amorphous oxide with a metal composition of In:Ga:Zn = 3:1:1, O atom (neighbours Ga at 1.86 Å (which has 4 O), In at 2.14 Å (6 O), Zn at 2.15 Å (5 O), In at 2.17 Å (6 O)), defect-free, quenched sample 8, 1 eV broadening, energy scale calibrated to ZnO's measured peak by LAK with a full core hole on r2SCAN geometries (remark: not checked against measurements; a learned potential made the glass) => cross section at the 1st of 3 maxima in the O K-edge NEXAFS spectrum 1.04 Mb, O K-edge XAS intensity at the top of peak 2 of 3 (as a cross section) 1.00 Mb, peak absorption cross section σ_peak at the oxygen K edge (3rd peak out of 3) 0.89 Mb
slab model of the tetragonal Hf0.5Zr0.5O2 (101) surface (P42/nmc, free-standing, 6 cation layers), indexed on a 3.6 × 3.6 × 5.2 Å cell, Hf and Zr in alternate planes, with 2 H2O taken up on each face, doped with 1 Ti for Hf per 45 Å² cell, dopants in the second cation layer at the face with the higher vacuum level before doping by r2SCAN on r2SCAN+rVV10 geometries (remark: the same calculation in r2SCAN+rVV10 missed its lab check; the doped film is only metastable with the dopants in the middle) => Ti segregation energy relative to the film centre (negative if favourable) -0.184 eV per Ti
vanadium aluminium carbide [#194], Fe_V defect by r2SCAN meta-GGA => Fe magnetic moment 2.43 μB, defect relaxation volume -0.8 Å3, minimum Fe-C distance 2.02 Å
perovskite BaTiO3 with 1 Sc for Ti and 1 F for O in 8 formula units, lowest arrangement found, stress-free, space group Cm, pseudocubic axes a ≤ b ≤ c by PBEsol on r2SCAN+rVV10 geometries (remark: not checked against measurements) => site-averaged aa component of the Sc Born effective charge tensor 5.42 e, bb component of the Born effective charge tensor averaged over Sc sites 5.42 e, average Born effective charge of Sc along the c axis 4.04 e, site-averaged aa component of the O Born effective charge tensor -3.01 e, bb component of the Born effective charge tensor averaged over O sites -3.01 e, average Born effective charge of O along the c axis -2.74 e
clean (111) surface of iridium, band of the rock of CH3 bonded to Pt (6 modes per cell) at the reacting site after the step Pt(MeCp)Me3 → C9H15Pt* + H* (Pt(MeCp)Me3 dissociates at a C-H bond of the ring's methyl), 1.0 nm² cell by rev-vdW-DF2 (remark: such values missed their lab check in r2SCAN+rVV10; the product may have lower forms) => harmonic band position averaged over modes with intensities as weights 843 cm^-1
decomposition of HCl* to Cl* and H* on the (011) surface of PtSi indexed with b < a < c, Si-terminated and precovered with 7.6 Pt per nm², 1.58 nm² cell by rev-vdW-DF2 (remark: this method missed its lab check on clean surfaces' barriers; an adsorbed state may be short-lived; the layer has a lower arrangement that the search missed; the saddle has no imaginary mode on a rigid slab) => barrier height from the adsorbed reactant to the transition state 0.05 eV
germanium, v_Ge–In_Ge center, at the measured lattice, charge -2, spin 1/2, about C2h symmetry, nucleus: Ge with 4 Ge at 2.44 to 2.45 Å, 4.13 Å from the atom with the most spin, mean of 4 alike, the higher in isotropic coupling's size of 2 such by r2SCAN on HSE06 geometries (remark: probably depends on the cell's size; sensitive to the k-mesh; the isotropic part lacks core polarization) => a_iso(⁷³Ge) -3.37 MHz, ⁷³Ge axial hyperfine parameter b (defined by A∥ = a + 2b) -0.96 MHz
one Si atom on free-standing graphene with a divacancy rebuilt as three pentagons and three heptagons, at the transition state for passing through by r2SCAN+rVV10 (remark: bonds of the sheet break open) => total m_spin 0.00 μB
silicon(IV) oxide [#92], α-cristobalite structure, in tension along [110], other stresses relaxed by r2SCAN meta-GGA => length of the most stretched Si–O bond at 0% tensile strain 1.614 Å, length of the most stretched Si–O bond at 1% tensile strain 1.614 Å, length of the most stretched Si–O bond at 2.5% tensile strain 1.613 Å, length of the most stretched Si–O bond at 5% tensile strain 1.613 Å
solution-phase equilibrium [Ru(C3H3O4)(H2O)4]⁺ ⇄ [Ru(C3H2O4)(H2O)4] + H⁺ (solvent: water), ligand, in any protonation state: malonate by ωB97M-V/SMD//B3LYP-D4 with no outer waters and a literature proton hydration energy (remark: this method missed its lab check; the method's mean absolute error on like measurements is 4.1 log units) => acid dissociation exponent at 25 °C -0.2, standard Gibbs free energy change for the reaction at 25 °C -1.1 kJ/mol
α-aluminum(III) oxide, Cl_O–Cl_O center, in its lowest form at each charge by r2SCAN meta-GGA (remark: not checked against measurements) => algebraically smallest eigenvalue of P_ij, the elastic dipole tensor, in the 0 charge state (positive if the crystal expands) 39.0 eV, intermediate eigenvalue of the elastic dipole tensor in charge state 0 (positive for lattice expansion) 56.6 eV, P_1 in the 0 charge state (elastic dipole principal values ordered P_1 ≥ P_2 ≥ P_3, positive for dilatation of the crystal) 58.9 eV
SiH2 adsorbed on Si-terminated IrSi(011) (axes b < a < c) with 15.3 Si per nm² adsorbed beforehand, 1.57 nm² cell by RPBE//rev-vdW-DF2 (remark: the same calculation in rev-vdW-DF2 missed its lab check on clean surfaces; the surface itself rearranges; the layer is metastable) => formation energy with SiH4(g) and H2(g) as reference states -0.37 eV
amorphous In-Ga-Zn oxide (In:Ga:Zn = 2:1:2), Zn atom (bonded to 5 O; to 4 O without the defect; 3.80 Å from the defect) at an O vacancy (charge +2; the missing O was bonded to 3 In; nearest metals In at 2.3 Å, In at 2.4 Å, In at 2.5 Å, Zn at 3.2 Å and In at 3.4 Å) by LAK on r2SCAN geometries (remark: such values missed their lab check; a learned potential made the glass; includes a lasting rearrangement of the glass) => ⁶⁷Zn NMR quadrupolar coupling parameter C_Q 20.9 MHz
elemental silicon [#227], Ar interstitial at the 90° Shockley partial dislocation, Burgers vector 1/6⟨112⟩, line along ⟨110⟩, glide plane (111), core structure: glide set, with the single-period reconstruction, one defect per 15.4 Å of line by r2SCAN meta-GGA => nearest-neighbor distance of Ar in bulk, q = 0 2.55 Å, net charge on the argon atom from Löwdin population analysis, for the bulk defect with total charge 0 0.30 e, ΔV_rel (bulk, q = 0) 25.0 Å3
CuCl* dissociation step to Cu* + Cl* on θ-phase CuAl2(001), Al termination, 6.2 C2H5 per nm² precoverage, 1.46 nm² cell by harmonic transition-state theory on optB88-vdW//rev-vdW-DF2 (remark: the same calculation in rev-vdW-DF2 missed its lab check on clean surfaces' barriers; the layer has a lower arrangement that the search missed; the surface itself rearranges; any barrier to entering the layer is left out) => log10 of the reactive uptake coefficient at 300 °C, excluding site blocking by the layer 0.0
α-calcium difluoride, v_F–v_F center, charge 0, atom: F with 4 Ca at 2.33 to 2.41 Å, 2.6 Å from the defect by HSE06 ΔSCF on r2SCAN geometries (remark: such values missed their lab check, which had only other elements; less sure, as charge may have moved towards the hole) => F 1s BE shift vs. pristine crystal -0.25 eV